Compound	Space group	Case	Theory	Energy of a vacancy of the most electronegative element [eV]	Change of the net moment by a vacancy [μB]
GaKO5Te	P-1	neutral oxygen-site vacancy	r2SCAN	2.24	0.00